Simulation summary

r2SCAN+rVV10 predicts that (Zn, Si)-codoped w-GaN with Zn on 12.5% and Si on 12.5% of cation sites (stress-free, one quasi-random Ga36Zn6Si6N48 cell) (remark: this method missed its lab check) has a basal-plane high-frequency permittivity ε_∞,11, 3 ∥ c of 5.35 and an electronic contribution-only relative permittivity ε_∞,33, 3 ∥ c of 5.54.
HSE06+rVV10 on r2SCAN+rVV10 geometries predicts that Ru adatom on pristine freestanding monolayer h-BN (where it lands, in a periodic sheet of 72 atoms) has a HOMO level, with the atom-side vacuum level as zero of -4.75 eV and a LUMO level, with the atom-side vacuum level as zero of -2.45 eV.
rev-vdW-DF2//r2SCAN+rVV10 gives HfI4 adsorbed on bare cubic TaN(100), distorted (1.54 nm² cell) (remark: not checked against measurements; a structure isn't fully relaxed; its electronic state is in doubt; the ideal slab's distortion is peculiar to this cell) a ΔE_ads for the molecularly adsorbed state (negative = stable) of -4.04 eV.
HSE06 + Boltzmann transport with a constant mean free path predicts that Hf₂Al₃ [Fdd2] (r2SCAN structure, axes c < a < b) (remark: not checked against measurements) has a transverse ordinary magnetoresistance Δρ/ρ_0 (three-axis mean, B × mean free path = 100 T·nm) of 1.6 %, a transverse ordinary magnetoresistance Δρ/ρ_0 (three-axis mean, B × mean free path = 1000 T·nm) of 43 %, a longitudinal Lorentz-force magnetoresistance Δρ/ρ_0 (three-axis mean, B × mean free path = 100 T nm) of 0.55 % and a longitudinal Lorentz-force magnetoresistance Δρ/ρ_0 (three-axis mean, B × mean free path = 1000 T nm) of 16 %.